Within r2SCAN on HSE06 geometries, Al on B's site next to B on N's site in h-BN (P63/mmc) (at the measured lattice, charge -1, spin 1/2, about Cs symmetry, nucleus: B with 2 N at 1.46 Å and 1 B at 1.62 Å, 1.62 Å from the atom with the most spin, mean of 2 alike) is found to have a ¹¹B quadrupolar coupling constant CQ of 4.32 MHz and a net spin within the atom's Voronoi cell of 0.041 electrons.